HSE06 hybrid DFT gives a Bi substitutional on Hf (BiHf) in orthorhombic ordered Hf0.5Zr0.5O2 (space group Cmmm, No. 65) (with the pure elements as reservoirs) (remark: a hybrid suits this metal reservoir poorly; not checked against measurements) a midgap formation energy of 8.12 eV, a preferred defect charge q with the electron chemical potential at mid-gap of -1 e, a formation energy at the VBM for charge state +1 of 6.72 eV and a formation energy at the VBM for charge state -1 of 10.78 eV. r2SCAN with HSE06 band edges gives the Fe interstitial (Fe_{i}) in α-GaN (with the pure elements as reservoirs) (remark: a lower state may be missing; not checked against measurements) a midgap formation energy of 4.74 eV and a preferred defect charge q with the electron chemical potential at mid-gap of 2 e. HSE06 hybrid DFT predicts that Na on Ge's site in GeSi3 (space group P-4m2) (an ordered alloy, with the pure elements as reservoirs) (remark: not checked against measurements) has a midgap formation energy of 4.16 eV, a preferred defect charge q with the electron chemical potential at mid-gap of 0.00 e, a formation energy at the VBM for charge state +1 of 3.96 eV, a formation energy at the VBM for charge state 0 of 4.16 eV and a formation energy at the VBM for charge state -1 of 4.88 eV. rev-vdW-DF2 with HSE06 band edges gives an As substitutional on Si (AsSi) in orthorhombic Si2CN4 (space group Aea2, No. 41) (with the pure elements as reservoirs) (remark: not checked against measurements) a midgap formation energy of 4.47 eV and a preferred defect charge q with the electron chemical potential at mid-gap of -1 e. r2SCAN with HSE06 band edges predicts that a Mg substitutional on In (MgIn) in bixbyite In2O3 (space group Ia-3, No. 206) (on the 24d site with 6 O neighbours at a mean 2.19 Å, with the pure elements as reservoirs) (remark: not checked against measurements) has a midgap formation energy of -0.10 eV and a preferred defect charge q with the electron chemical potential at mid-gap of -1 e. HSE06 hybrid DFT gives La on Mg's site in MgO (space group Fm-3m) (with the pure elements as reservoirs) (remark: a lower state may be missing; a hybrid suits this metal reservoir poorly; not checked against measurements) a midgap formation energy of 2.05 eV, a preferred defect charge q with the electron chemical potential at mid-gap of 1 e and a formation energy at the VBM for charge state +1 of -1.22 eV. HSE06 hybrid DFT gives an O substitutional on C (OC) in 4H-SiC (on the 2b site with 4 Si neighbours at a mean 1.88 Å, with the pure elements as reservoirs) (remark: not checked against measurements) a midgap formation energy of -1.03 eV, a preferred defect charge q with the electron chemical potential at mid-gap of 2 e, a formation energy at the VBM for charge state +2 of -4.17 eV, a formation energy at the VBM for charge state +1 of -2.05 eV and a formation energy at the VBM for charge state 0 of 0.45 eV. rev-vdW-DF2 with HSE06 band edges gives a C substitutional on Al (CAl) in alpha-AlF3 (with the pure elements as reservoirs) (remark: not checked against measurements) a midgap formation energy of 12.93 eV and a preferred defect charge q with the electron chemical potential at mid-gap of 1 e. rev-vdW-DF2 with HSE06 band edges predicts that a P substitutional on Ga (PGa) in cubic GaAs (with the pure elements as reservoirs) (remark: not checked against measurements) has a midgap formation energy of 2.33 eV and a preferred defect charge q with the electron chemical potential at mid-gap of 1 e. r2SCAN with HSE06 band edges gives the N interstitial (N_{i}) in β-MoSi2 (with the pure elements as reservoirs) (remark: an unsure finite-size correction; a lower state may be missing; not checked against measurements) a midgap formation energy of 2.81 eV and a preferred defect charge q with the electron chemical potential at mid-gap of -1 e. HSE06 hybrid DFT gives substitutional Ni (NiGe) in α-Ge (with the pure elements as reservoirs) (remark: an unsure finite-size correction; a hybrid suits this metal reservoir poorly; not checked against measurements) a midgap formation energy of 1.27 eV, a preferred defect charge q with the electron chemical potential at mid-gap of -1 e, a formation energy at the VBM for charge state 0 of 1.52 eV, a formation energy at the VBM for charge state -1 of 1.66 eV and a formation energy at the VBM for charge state -2 of 2.36 eV. r2SCAN with HSE06 band edges predicts that interstitial W in zinc-blende GaP (space group F-43m) (with the pure elements as reservoirs) (remark: a lower state may be missing; not checked against measurements) has a midgap formation energy of 4.98 eV and a preferred defect charge q with the electron chemical potential at mid-gap of 0.00 e. r2SCAN with HSE06 band edges predicts that an Y substitutional on Ti (YTi) in tetragonal BaTiO3 (space group P4mm, No. 99) (with the pure elements as reservoirs) (remark: the perfect host is probably unstable at 0 K; not checked against measurements) has a midgap formation energy of 0.95 eV and a preferred defect charge q with the electron chemical potential at mid-gap of -1 e. HSE06 hybrid DFT predicts that interstitial B in 2H-MoS2 (space group P63/mmc) (with the pure elements as reservoirs) (remark: a lower state may be missing; not checked against measurements) has a midgap formation energy of 3.41 eV, a preferred defect charge q with the electron chemical potential at mid-gap of -1 e, a formation energy at the VBM for charge state +3 of 2.95 eV, a formation energy at the VBM for charge state +1 of 3.06 eV and a formation energy at the VBM for charge state -1 of 4.14 eV. rev-vdW-DF2 with HSE06 band edges gives Be on Zr's site in monoclinic ZrO2 (space group P21/c) (with the pure elements as reservoirs) (remark: not checked against measurements) a midgap formation energy of 5.45 eV and a preferred defect charge q with the electron chemical potential at mid-gap of -2 e. r2SCAN with HSE06 band edges gives La on C's site in C (space group Fd-3m) (with the pure elements as reservoirs) (remark: not converged with the cell's size; not checked against measurements) a midgap formation energy of 20.70 eV and a preferred defect charge q with the electron chemical potential at mid-gap of 0.00 e. HSE06 hybrid DFT predicts that a N substitutional on As (NAs) in zinc-blende AlAs (space group F-43m, No. 216) (with the pure elements as reservoirs) (remark: not checked against measurements) has a midgap formation energy of 0.47 eV, a preferred defect charge q with the electron chemical potential at mid-gap of 0.00 e and a formation energy at the VBM for charge state 0 of 0.47 eV. rev-vdW-DF2 with HSE06 band edges predicts that a F substitutional on Se (FSe) in rhombohedral InSe (on the 3a site with 3 In neighbours at a mean 2.65 Å, with the pure elements as reservoirs) (remark: not checked against measurements) has a midgap formation energy of -1.51 eV and a preferred defect charge q with the electron chemical potential at mid-gap of 1 e. rev-vdW-DF2 with HSE06 band edges gives a Ga substitutional on Ge (GaGe) in zinc-blende Ge0.5Si0.5 (space group F-43m, No. 216) (with the pure elements as reservoirs) (remark: not checked against measurements) a midgap formation energy of 0.20 eV and a preferred defect charge q with the electron chemical potential at mid-gap of -1 e. r2SCAN+rVV10 with HSE06 band edges gives interstitial H in wurtzite CdS (space group P63mc) (with the pure elements as reservoirs) (remark: not checked against measurements) a midgap formation energy of 0.54 eV and a preferred defect charge q with the electron chemical potential at mid-gap of 1 e. HSE06 hybrid DFT gives a Ta substitutional on Ga (TaGa) in corundum-type Ga2O3 (with the pure elements as reservoirs) (remark: a hybrid suits this metal reservoir poorly; not checked against measurements) a midgap formation energy of -3.78 eV, a preferred defect charge q with the electron chemical potential at mid-gap of 2 e and a formation energy at the VBM for charge state +2 of -8.42 eV. HSE06 hybrid DFT predicts that a Mg substitutional on Al (MgAl) in monoclinic ordered Ga0.125Al0.875N (space group Cm, No. 8) (an ordered alloy, on the 2a site with 4 N neighbours at a mean 1.90 Å, with the pure elements as reservoirs) (remark: not checked against measurements) has a midgap formation energy of 1.93 eV, a preferred defect charge q with the electron chemical potential at mid-gap of -1 e, a formation energy at the VBM for charge state 0 of 3.93 eV and a formation energy at the VBM for charge state -1 of 4.54 eV. HSE06 hybrid DFT predicts that a Zn substitutional on As (ZnAs) in monoclinic As2Se3 (space group C2/m, No. 12) (on the 4i site with 6 Se neighbours at a mean 2.68 Å, with the pure elements as reservoirs) (remark: not checked against measurements) has a midgap formation energy of -1.15 eV, a preferred defect charge q with the electron chemical potential at mid-gap of -1 e and a formation energy at the VBM for charge state -1 of -0.64 eV. r2SCAN with HSE06 band edges gives B on Al's site in zinc-blende AlP (space group F-43m) (with the pure elements as reservoirs) (remark: not checked against measurements) a midgap formation energy of 2.03 eV and a preferred defect charge q with the electron chemical potential at mid-gap of 0.00 e. r2SCAN+rVV10 with HSE06 band edges predicts that the Co interstitial (Co_{i}) in cubic AlSb (space group F-43m, No. 216) (with the pure elements as reservoirs) (remark: a lower state may be missing; not checked against measurements) has a midgap formation energy of 1.70 eV and a preferred defect charge q with the electron chemical potential at mid-gap of 1 e. HSE06 hybrid DFT gives the As interstitial (As_{i}) in C-type Y2O3 (with the pure elements as reservoirs) (remark: a lower state may be missing; not checked against measurements) a midgap formation energy of 4.38 eV, a preferred defect charge q with the electron chemical potential at mid-gap of 3 e, a formation energy at the VBM for charge state +3 of -4.11 eV, a formation energy at the VBM for charge state +1 of 1.69 eV, a formation energy at the VBM for charge state -1 of 8.70 eV and a formation energy at the VBM for charge state -3 of 16.77 eV. HSE06 hybrid DFT gives interstitial C in cristobalite-like GeSe2 (space group I-42d) (with the pure elements as reservoirs) (remark: a lower state may be missing; not checked against measurements) a midgap formation energy of 3.18 eV, a preferred defect charge q with the electron chemical potential at mid-gap of 0.00 e, a formation energy at the VBM for charge state +2 of 2.25 eV, a formation energy at the VBM for charge state 0 of 3.18 eV, a formation energy at the VBM for charge state -1 of 5.16 eV and a formation energy at the VBM for charge state -2 of 7.37 eV. rev-vdW-DF2 with HSE06 band edges predicts that a vanadium substitutional on Ta in B-Ta2O5 (with the pure elements as reservoirs) (remark: not checked against measurements) has a midgap formation energy of 2.38 eV and a preferred defect charge q with the electron chemical potential at mid-gap of 0.00 e. r2SCAN with HSE06 band edges predicts that a Ru substitutional on Al (RuAl) in CuAu-I Ga0.5Al0.5As (an ordered alloy, with the pure elements as reservoirs) (remark: not checked against measurements) has a midgap formation energy of 2.75 eV and a preferred defect charge q with the electron chemical potential at mid-gap of 0.00 e. HSE06 hybrid DFT gives N on Se's site in 2H-WSe2 (space group P63/mmc) (with the pure elements as reservoirs) (remark: not checked against measurements) a midgap formation energy of 1.22 eV, a preferred defect charge q with the electron chemical potential at mid-gap of -1 e, a formation energy at the VBM for charge state 0 of 1.51 eV and a formation energy at the VBM for charge state -1 of 1.97 eV. rev-vdW-DF2 with HSE06 band edges gives interstitial Ta in α-Si3N4 (space group P31c) (with the pure elements as reservoirs) (remark: a lower state may be missing; not checked against measurements) a midgap formation energy of 5.30 eV and a preferred defect charge q with the electron chemical potential at mid-gap of 1 e. r2SCAN with HSE06 band edges predicts that Cu on Al's site in MgAl2O4 spinel (space group Fd-3m) (with the pure elements as reservoirs) (remark: not checked against measurements) has a midgap formation energy of 6.79 eV and a preferred defect charge q with the electron chemical potential at mid-gap of -1 e.